DFT results

SiOCH, modeled as methylated amorphous SiO<sub>2</sub> with 2.8 Si-CH<sub>3</sub> and 1.4 OH per nm², bis(2,4-dimethylpentadienyl)ruthenium adsorbed on a full inhibitor layer of (dimethylamino)trimethylsilane (bound by SiMe3(NMe2) + H* → SiC3H9* + C2H7N; 0.7 per nm²), 1.45 nm² of surface per supercell
functional: r2SCAN+rVV10
remark: not checked against measurements; one patch of a glass that a learned potential made; the slab may have a lower form
molecular adsorption energy (negative if bound): -0.66 eV